{"formula": "β-Si3N4 (0001) surface without adsorbates", "case": "surface Si atom (bonded to 3 N, and to F of the adsorbate; 0.4 Å below the adsorbate-free surface's top heavy atom) beside intact adsorbed octafluorocyclobutane, θ = 0.67 nm⁻²", "xc": "HSE06 ΔSCF on r²SCAN+rVV10 geometries", "remark": "its lab check passed, but had no case like this; the surface is metastable, as it has a lower form; at best metastable, as a reacted form is lower", "core-level Si 2p3/2 binding energy (from the vacuum level of the adsorbate-free surface, calibrated to one measured line) [eV]": 107.67, "core-level Si 2p3/2 binding-energy shift (relative to the substrate's own line) [eV]": 0.85}
{"formula": "H:Si0.5Ge0.5(100)-(2×1) with both atoms of every dimer singly H-terminated", "case": "surface Si atom (bonded to 2 Si and Ge, and to Al of the adsorbate; level with the adsorbate-free surface's top heavy atom) beside the adsorbed product of the step Si-H* + AlMe2(OiPr) → Si-AlMe(OiPr)* + CH4, θ = 0.82 nm⁻²", "xc": "PBEsol ΔSCF on r²SCAN+rVV10 geometries", "remark": "its lab check passed, but had no case like this; one random arrangement of the alloy; the product may have lower forms", "core-level Si 2p3/2 binding energy (from the vacuum level of the adsorbate-free surface, calibrated to one measured line) [eV]": 103.85, "core-level Si 2p3/2 binding-energy shift (relative to the substrate's own line) [eV]": -0.24}
{"formula": "dehydrated amorphous SiO2 surface exposing strained silicon atoms and bearing 1.4 free OH groups per square nanometer", "case": "surface Si atom (bonded to 4 O, and to Co of the adsorbate; 1.5 Å below the adsorbate-free surface's top heavy atom) beside intact adsorbed CoCp(CO)2, θ = 0.69 nm⁻²", "xc": "HSE06 ΔSCF on r²SCAN+rVV10 geometries", "remark": "its lab check passed, but had no case like this; one small patch, and a learned potential made the glass; the surface is metastable, as it has a lower form; at best metastable, as a reacted form is lower", "core-level Si 2p3/2 binding energy (from the vacuum level of the adsorbate-free surface, calibrated to one measured line) [eV]": 109.04, "core-level Si 2p3/2 binding-energy shift (relative to the substrate's own line) [eV]": 0.19}
{"formula": "Si(100)-(2×1), with one H on each dimer atom", "case": "surface Si atom (bonded to H and 2 Si; 0.1 Å above the adsorbate-free surface's top heavy atom) beside adsorbed atomic H, coverage 0.85 per nm²", "xc": "PBEsol ΔSCF on r²SCAN+rVV10 geometries", "remark": "its lab check passed, but had no case like this; a bond of the surface opens; less sure, as electrons probably drifted into a level that the hole pulls down", "core-level Si 2p3/2 binding energy (from the vacuum level of the adsorbate-free surface, calibrated to one measured line) [eV]": 103.98, "core-level Si 2p3/2 binding-energy shift (relative to the substrate's own line) [eV]": -0.01}